Computed values

fluorite-type CoSi2 (Fm-3m), (110) surface, 9.5 Å film by DFT (PBE) -> surface energy 1.70 J/m2
ordered NbS0.5Se1.5 (P-6m2), neutral interstitial H, calculated in a cell of 36 atoms by DFT-LDA (remark: doubtful) -> density of states within about 0.4 eV of the Fermi level 0.641 states/eV per atom
α-aluminum hydride(11-20) surface, 11.2 Å thick layer by PBEsol+D3(BJ) (remark: doubtful: it includes the strain energy of another functional's geometry) -> surface energy 0.87 J/m2
hexagonal gallium phosphide(10-10) surface, 13.4 Å thick layer by DFT (PBE) -> electron affinity 3.85 eV; vs expt.: GaP (F-43m): electron affinity 4 eV (300 K)
Sc2O3 (C2/m), (100) surface, 22.6 Å film by DFT (PBEsol) -> ionization energy 6.56 eV
ZnO (zinc oxide), (10-10) slab, t ≈ 11 Å, outermost Zn atoms replaced with Mg by DFT (PBEsol) -> electron affinity 3.96 eV
Ge3LaRh (I4mm) by WC -> volume 19.7 Å³/atom
AgCo(10-10) surface (R-3m), 3.9 Å thick layer by DFT (PBEsol) -> work function 4.68 eV
AlAs3GaIn(11-20) surface (P3m1), 6.2 Å thick layer by DFT (PBE) -> ionization energy 5.11 eV
In2SeS (P-3m1), sheet, 3 layers by DFT-LDA (remark: doubtful) -> ionization energy 5.81 eV
rutile-type ZrO2 (P42/mnm), (100) surface, 9.8 Å film by HSE06@PBE -> electron affinity 2.90 eV; vs expt.: ZrO2 (phase not stated): electron affinity 2.5 eV
Si3C2Ge (Imm2), (100) surface, 4.8 Å film by DFT (PBEsol) -> mean distance to the nearest neighbour 1.942 Å, distance between the film's outermost nuclei 4.485 Å, shortest distance between two atoms 1.804 Å
Be3S2Se2Zn(11-20) surface (R3m), 5.4 Å thick layer by DFT (PBEsol) -> surface energy 0.52 J/m2
osbornite (titanium nitride), neutral vacant Ti site, in the titanium-rich limit, using a cell of 32 atoms by PET-OMat-S (machine-learned potential) -> formation energy 3.36 eV
NNbTa (P3m1) by PET-OMAD-S (machine-learned potential) -> volume 13.2 Å³/atom
fcc nickel(110) surface, 9.9 Å thick layer by ADP (force field) -> surface energy 2.33 J/m2; vs expt.: Ni (Fm-3m): mean surface energy 1.86 J/m² (in ultra high vacuum or helium)